When C on O's site next to C on O's site in HfO2 [Pca21] (charge +1, spin 1/2, on the O site with 4 Hf at a mean 2.18 Å and the O site with 4 Hf at a mean 2.18 Å, about C1 symmetry, nucleus: Hf with 6 O at 2.02 to 2.26 Å and 1 C at 2.43 Å, 2.43 Å from the atom with the most spin) is calculated with DD-PBE0 on HSE06 geometries (remark: the electron may be partly the host's own), the net spin on the atom (in its Voronoi cell) is 0.007 electrons.
We ran HSE06 on a substitutional Na impurity at the Mg site complexed with a Mg vacancy (Na_Mg–V_Mg) in rock-salt magnesia (charge 0, spin 3/2, about Cs symmetry, nucleus: O with 6 Mg at 2.09 to 2.16 Å, 2.77 Å from the atom with the most spin) and found that its principal ¹⁷O hyperfine value (smallest in size) is 0.91 MHz, its principal ¹⁷O hyperfine value (middle in size) is 0.93 MHz, its principal ¹⁷O hyperfine value (largest in size) is -12.2 MHz and its core-polarization part of the isotropic ¹⁷O hyperfine coupling is 3.62 MHz.